Simulation summary

rhenium cobalt boride Re₂CoB₂ in Immm by r2SCAN → energy of formation -0.2 eV/atom
NaLi5O3 in Imm2 by r2SCAN → energy of formation -1.8 eV/atom